r2SCAN run on SnPt6La2 (R-3m, #166), NM calculation finished: average volume per atom = 20 A^3/atom
r2SCAN run on Hf4CN3 (R-3m, #166) finished: equilibrium crystal shape (ECS) elongation = 1, Wulff shape flatness = 1.014, mean specific surface energy of the Wulff polyhedron = 1.78 J/m^2, formation energy of a 5 nm nanoparticle = -1.531 eV atom⁻¹, Wulff crystal sphericity = 0.83
r2SCAN with spin-orbit coupling run on FeSbSe (P21/c, #14), temperature: 300, doping: 20 finished: conductivity effective mass at an electron concentration of 10²⁰ cm⁻³ and 300 K = 3.13 m_e, doping-optimized n-type power factor at 300 K for a 10 fs scattering time = 19.4 μW/(cm K²), peak thermoelectric power factor (PF) for electrons along the most favorable axis at 300 K with a constant relaxation time of 10 fs = 26.6 μW/(cm K²), conductivity effective mass at a hole concentration of 10²⁰ cm⁻³ and 300 K = 1.89 m_e, p-type power factor maximised over carrier concentration at 300 K for a 10 fs scattering time = 19.0 μW/(cm K²), maximum p-type power factor along the best axis at 300 K (τ = 10 fs) = 28.7 μW/(cm K²)
r2SCAN+rVV10 run on CuYTeSe (P21/c, #14) finished: computed direct gap E_g^dir = 0.81 eV
r2SCAN+rVV10 run on K2Cu2Te5 (Cmcm) finished: magnetization M = 0.0 μB per atom
r2SCAN run on Mn4Sb3Te (P-6m2) (remark: the magnetic order is undecided) finished: largest atomic magnetic moment = 4.22 Bohr magnetons, spontaneous magnetization = 0.00 T, absolute spin polarisation at the Fermi level = 0.00 %, energy advantage of parallel spin alignment over the best alternative arrangement = -1 meV per magnetic atom
r2SCAN run on AlTh2 (I4/mcm, #140) finished: magnetization M = 0.0 μB per atom
BEEF-vdW, on RPBE's structures run on VMo4Si3 (I4/mcm), (001) surface finished: adsorption energy ΔE_H calculated with the BEEF-vdW functional = -0.70 eV, adsorption energy ΔE_Cl calculated with the BEEF-vdW functional = -2.22 eV, BEEF-vdW adsorption energy difference (H minus Cl) = 1.52 eV
HSE06 run on Al8YLa7O24 (Pm-3m, #221) finished: enthalpy of formation = -3.4 eV atom⁻¹
r2SCAN run on CoHf2Si2 (C2/m, #12), (001) slab finished: surface energy per unit area = 2.2 J/m^2
r2SCANh run on Nb7Ga8SbO32 (Cm, #8) finished: computed electronic band gap = 4.8 eV
r2SCAN run on Mn4Ce3Si4 (Immm, #71) finished: average volume per atom = 19 A^3/atom
r2SCAN+DMFT at 600 K with a fixed double counting run on Mn3As (Cmcm), double counting: fixed, kelvin: 600 finished: share of the density of states projected onto magnetic ions at the poorer gap edge in dynamical mean-field theory (0 if there is no gap or a wide band sets it) = 0.00 %
r2SCAN run on CaB2O4 (P21/c, #14) finished: enthalpy of formation = -2.9 eV atom⁻¹ [measured: CaB2O4 (Pbcn): formation enthalpy = -2022.1 kJ/mol (298 K)]
r2SCAN run on NbScCN (R3m, #160) finished: G = 182 GPa, modulus of elasticity = 441 GPa
r2SCAN run on V7O13 (P-1, #2) finished: crystal density = 4.72 g/cm^3, ΔE vs. competing phases = 1 meV per atom, atomisation energy per atom = 6.14 eV atom⁻¹
r2SCAN run on BeRu4Si3 (I4/mmm, #139) finished: enthalpy of formation = -0.6 eV atom⁻¹
HSE06 run on Mg32Bi15AsO72 (P3, #143) finished: computed electronic band gap = 2.8 eV
B3LYP run on Ca7CuZn24O32 (P1) (remark: the magnetic order is undecided) finished: largest atomic magnetic moment = 0.70 Bohr magnetons, spontaneous magnetization = 0.01 T
r2SCAN run on GaSc2LiO (P4/mmm, #123) finished: computed electronic band gap = 0.0 eV
r2SCAN run on InBa3N (P4/mbm, #127), neutral nitrogen-site vacancy (V_N) finished: M_tot(with vacancy) − M_tot(pristine) = 0.00 Bohr magnetons
r2SCAN run on Y2BaO4 (Pnma, #62) finished: average volume per atom = 16 A^3/atom
r2SCAN+rVV10 run on Bi7AuGe8Te20 (Cm) finished: average volume per atom = 31 A^3/atom
r2SCAN+U run on Ni12La18O41 (Cm, #8), zinc interstitial defect (Zn_i) (remark: may include the filling of a band) finished: binding energy of a single interstitial Zn atom = -1.12 eV, insertion voltage V_ins (one Zn atom added) = -0.56 V
r2SCAN run on MnBa2O4 (I4/mmm, #139) finished: largest atomic magnetic moment = 2.47 Bohr magnetons, spontaneous magnetization = 0.00 T, energy advantage of parallel spin alignment over the best alternative arrangement = -46 meV per magnetic atom
r2SCAN+rVV10 run on La3GeCl3 (I4132, #214) finished: crystal density = 4.68 g/cm^3, ΔE vs. competing phases = -14 meV per atom, atomisation energy per atom = 4.99 eV atom⁻¹, Fermi-level density of states = 0.38 per eV per atom
r2SCAN run on Ca3Ni4Sn4 (I-43m) finished: magnetization M = 0.1 μB per atom
r2SCAN run on Sc8As4Se3 (C2/m) finished: crystal density = 4.65 g/cm^3, ΔE vs. competing phases = 52 meV per atom, atomisation energy per atom = 5.00 eV atom⁻¹, Fermi-level density of states = 0.48 per eV per atom
r2SCAN run on Ta3BiO9 (Pnma, #62), (100) slab finished: surface energy per unit area = 1.0 J/m^2
r2SCAN+rVV10 run on Sc5SbSe4 (Immm, #71), (105) slab finished: surface energy per unit area = 0.6 J/m^2
r2SCAN run on Zr6CN (P-31c, #163), dilute Ca impurity finished: calcium heat of solution = 1.87 eV, Ca solution enthalpy at saturation = 1.87 eV, Ca impurity relaxation volume Ω_rel = 4.8 Å^3
r2SCAN run on ZrB12 (Fm-3m, #225), (110) slab finished: molecular H2 adsorption energy (DFT, r2SCAN) = -0.47 eV